formula	symmetry	system	theory	remark	result	expt.
rubidium zinc phosphide RbZnP	P6₃/mmc	-	SCAN	-	ΔHf -0.52 eV atom⁻¹	-
cesium lithium aluminum hydride Cs₂LiAlH₆	P-3m1	-	DFT (PBEsol)	-	bulk modulus 20 GPa	-
YTiRh₂ intermetallic	P4/mmm	-	DFT (PBEsol)	-	average volume per atom 16.8 Å^3/atom	-
TiCuZnGa	Pmmm	-	MS-B86bl	-	average volume per atom 14.3 Å^3/atom	-
CsNO₂	Cm	-	DFT (PBEsol)	doubtful	effective mass of electrons 6.57 m_0	-
strontium rhodium arsenide SrRh₂As₂	P3₂21	-	HSE12s	doubtful	theoretical smallest direct gap 0.566 eV	-
SrCa₂Zn intermetallic	P4mm	-	HSE06 hybrid DFT	-	lowest zone-centre optic mode frequency (negative when imaginary) 74.12 cm^-1	-
high-temperature hexagonal BaAl₂O₄	-	+1.5% uniaxial strain along [0001]	HSE06 hybrid DFT	-	cell length a 5.192 angstrom; unit-cell edge length c 9.021 angstrom; density 4.026 g/cc; mean distance to the closest neighbouring atom 1.918 angstrom; minimum first-shell coordination distance d_min of O 1.751 angstrom; longest center-to-vertex distance in the O coordination polyhedron 1.756 angstrom	unstrained BaAl2O4 (P63): density 3.99 g/cm³; unstrained BaAl2O4 (P6322): a = 5.224, c = 8.795 Å